Simulation summary

We ran vdW-DF-cx on Ta2CS2 in P-3m1 and found that its formation energy is -0.96 eV per atom.
We ran r2SCAN+rVV10 on BeAl2S4 in Pnma and found that its formation energy is -1.25 eV per atom.
When Cd2SiTe2Se2 in C2 is calculated with r2SCAN+rVV10, the formation energy is -0.46 eV per atom.
We ran r2SCAN on Zr2HgZn2 in P4/mbm and found that its formation energy is -0.33 eV per atom.